{"formula": "RbBe2(BO3)F2 (rubidium beryllium borate fluoride)", "sg": "No. 167", "xc": "r2SCAN shifted to the HSE06 gap", "onset of direct absorption at 1 per μm [eV]": 8.60, "computed onset above band gap [eV]": 0.67, "onset of direct absorption at 10 per μm [eV]": 9.70, "direct absorption at 589 nm [per μm]": 0.00, "efficiency of an ideal solar cell 0.5 μm thick by direct absorption [%]": 0.0}
{"formula": "La5Ir2Ge5", "sg": "No. 12", "xc": "r2SCAN meta-GGA", "nearest neighbours (Ir–Ge) [Å]": 2.50, "nearest neighbours (Ge–Ge) [Å]": 2.73, "nearest neighbours (La–Ir) [Å]": 3.00, "nearest neighbours (La–Ge) [Å]": 3.07}
{"formula": "NbVMnNi9", "sg": "No. 160", "xc": "r2SCAN meta-GGA", "volume [Å³ per atom]": 11.4}
{"formula": "MgInAlS4", "sg": "I-4", "xc": "HSE06 hybrid DFT", "computed band gap [eV]": 3.57}
{"formula": "Sr2CePaP4", "sg": "P2/m", "xc": "r2SCAN+rVV10", "magnetisation [T]": 0.051, "spin polarisation at Fermi level [%]": 70}
{"formula": "MnPtZn4", "sg": "No. 65", "xc": "r2SCAN meta-GGA", "resistivity times mean free path along worst axis [×10⁻¹⁶ Ω m²]": 18.3}
{"formula": "NpPuN3", "sg": "C2/m", "xc": "r2SCAN meta-GGA", "states at Fermi level with spin-orbit coupling [per eV per atom]": 0.36}
{"formula": "SrCuHgF6", "sg": "No. 5", "xc": "r2SCAN meta-GGA", "electron mass (at 2° from a) [m_e]": 24, "electron mass (along b) [m_e]": 41}
{"formula": "Ca2Pd3AuAs4", "sg": "No. 115", "xc": "r2SCAN meta-GGA", "shear modulus [GPa]": 21.2, "Young's modulus [GPa]": 59.4, "Poisson ratio": 0.40, "density [g/cm³]": 7.60, "hydrostatic bulk modulus [GPa]": 96.7, "universal anisotropy index": 0.19}
{"formula": "Y5P4Se", "sg": "No. 12", "xc": "r2SCAN meta-GGA", "formation energy [eV per atom]": -1.97}
{"formula": "LiZrRuSb", "sg": "No. 216", "xc": "r2SCAN shifted to the HSE06 gap", "refractive index at long wavelengths": 4.00, "electronic permittivity": 16.0, "refractive index at 589 nm": 4.93, "onset of direct absorption at 1 per μm [eV]": 2.46, "computed onset above band gap [eV]": 0.56, "onset of direct absorption at 10 per μm [eV]": 2.50}
{"formula": "Mn(SCN)2", "sg": "C2/m", "xc": "r2SCAN+rVV10", "elastic constant (C44) [GPa]": 10.6, "elastic constant (C55) [GPa]": 3.8, "elastic constant (C66) [GPa]": 13.1, "elastic constant (C15) [GPa]": 0.0, "elastic constant (C25) [GPa]": 1.1, "elastic constant (C35) [GPa]": 0.7}
{"formula": "KBa2Al2F11", "sg": "No. 139", "xc": "r2SCAN shifted to the HSE06 gap", "refractive index at long wavelengths": 1.42, "electronic permittivity": 2.03, "refractive index at 589 nm": 1.43, "birefringence at long wavelengths": 0.003, "birefringence at 589 nm": 0.003, "Abbe number": 110}
{"formula": "NbNiRh", "sg": "No. 38", "xc": "r2SCAN meta-GGA", "mean interband ε2 from 800 to 2500 nm": 50}
{"formula": "NiIrCuGe", "sg": "F-43m", "xc": "r2SCAN meta-GGA", "formation energy [eV per atom]": -0.12}
{"formula": "La2Pt3AuAs4", "sg": "No. 115", "xc": "r2SCAN meta-GGA", "absorption of a small sphere in water (400 to 700 nm) [μm²/μm³]": 15, "absorption of a small sphere in water (700 to 1350 nm) [μm²/μm³]": 7.0}
{"formula": "AgGa3Al3", "sg": "No. 2", "xc": "r2SCAN meta-GGA", "volume [Å³ per atom]": 16.8}
{"formula": "K2S2O5", "sg": "No. 11", "xc": "r2SCAN shifted to the HSE06 gap", "refractive index at 589 nm (nearly perpendicular to the ab plane)": 1.57, "refractive index at 589 nm (along b)": 1.64, "refractive index at 589 nm (at 5° from a)": 1.75}
{"formula": "LaCuSbO", "sg": "No. 129", "xc": "r2SCAN meta-GGA", "formation energy [eV per atom]": -1.84}
{"formula": "FrBiS2", "sg": "No. 166", "xc": "r2SCAN+rVV10 shifted to the HSE06 gap", "computed onset above band gap [eV]": 0.73, "onset of direct absorption at 10 per μm [eV]": 2.92, "direct absorption at 589 nm [per μm]": 0.00, "efficiency of an ideal solar cell 0.5 μm thick by direct absorption [%]": 9.2}
{"formula": "Ba2P2Se6 (barium hexaselenodiphosphate(IV))", "sg": "No. 148", "xc": "r2SCAN+rVV10 shifted to the HSE06 gap", "computed onset above band gap [eV]": 0.40, "onset of direct absorption at 10 per μm [eV]": 3.21, "direct absorption at 589 nm [per μm]": 0.00, "efficiency of an ideal solar cell 0.5 μm thick by direct absorption [%]": 10.7}
{"formula": "Ca2ScOsO6", "sg": "P21/c", "xc": "r2SCAN meta-GGA", "distance to the next valence band of its spin [eV]": 0.20}
{"formula": "NiWO4 (nickel tungsten oxide)", "sg": "No. 12", "xc": "r2SCAN+U", "other spins edge below the valence band top [eV]": 0.21, "other spins edge above the conduction band bottom [eV]": 0.28}
{"formula": "RaHg4", "sg": "No. 139", "xc": "r2SCAN meta-GGA", "plasma frequency [eV]": 4.09, "rms Fermi velocity [×10⁵ m/s]": 6.61, "resistivity times mean free path [×10⁻¹⁶ Ω m²]": 20.8, "lowest plasma frequency [eV]": 3.78, "highest plasma frequency [eV]": 4.23, "resistivity times mean free path along best axis [×10⁻¹⁶ Ω m²]": 19.4}
{"formula": "Mg6Co2In", "sg": "No. 71", "xc": "r2SCAN meta-GGA", "electrons per atom (filled shells, Co 3d)": 8.1, "band centre from the Fermi level (filled shells, Co 3d) [eV]": -1.94, "electrons per atom (filled shells, In 5s)": 1.7, "band centre from the Fermi level (filled shells, In 5s) [eV]": -5.96, "electrons per atom (filled shells, In 5p)": 3.7, "band centre from the Fermi level (filled shells, In 5p) [eV]": -2.64}
{"formula": "La6Pt2In", "sg": "No. 12", "xc": "r2SCAN meta-GGA", "interband ε2 (3 eV)": 10, "interband ε2 (5 eV)": 7.5}
{"formula": "LaTa4Ge2", "sg": "No. 65", "xc": "r2SCAN meta-GGA", "remark": "metallic, and in good metals electrons carry most of the heat", "bulk over shear modulus": 2.08, "longitudinal sound speed [km/s]": 4.36, "transverse sound speed [km/s]": 2.36, "mean sound speed [km/s]": 2.63, "Debye temperature [K]": 289, "minimum lattice thermal conductivity [W/(m K)]": 0.69}
{"formula": "ScWMo2", "sg": "No. 44", "xc": "r2SCAN meta-GGA", "volume [Å³ per atom]": 16.7}
{"formula": "Eu2CmTaO6", "sg": "No. 14", "xc": "r2SCAN meta-GGA", "mean Bader charge (Eu) [e]": 1.62, "mean Bader charge (Cm) [e]": 2.04, "mean Bader charge (Ta) [e]": 2.96, "mean Bader charge (O) [e]": -1.37}
{"formula": "ScTiGe", "sg": "No. 139", "xc": "r2SCAN meta-GGA", "electrons per atom (filled shells, Ge 4p)": 3.4, "band centre from the Fermi level (filled shells, Ge 4p) [eV]": -2.59}
{"formula": "epsilon-indium(II) selenide", "xc": "r2SCAN+rVV10 shifted to the HSE06 gap", "refractive index at 589 nm (across c)": 2.97, "refractive index at 589 nm (along c)": 3.07}
{"formula": "Ca2ZnAsP", "sg": "No. 36", "xc": "HSE06 hybrid DFT", "computed band gap [eV]": 1.61}